Within SevenNet-l3i5 (machine-learned potential), the (100) surface of CaAg2P2 (I4/mmm) (8.4 Å film) is found to have a surface energy γ of 0.61 J m⁻². Within r2SCAN+rVV10, tetragonal ordered Mg₀.₂Zn₀.₈S (100) (I4̄, tetragonal) (17.1 Å film) (remark: doubtful: it includes the strain energy of another functional's geometry) is found to have a surface energy γ of 1.17 J m⁻². cubic ordered In₀.₅Ga₀.₅ (110) (Pm3̄m, cubic) (10.0 Å film) was studied in DFT-LDA (remark: doubtful: it includes the strain energy of another functional's geometry), where its surface energy γ equals 0.48 J m⁻². tetragonal AgInSe₂ (110) (8.6 Å film) was studied in MACE-MPA-0 (machine-learned potential), where its surface energy γ equals 0.28 J m⁻².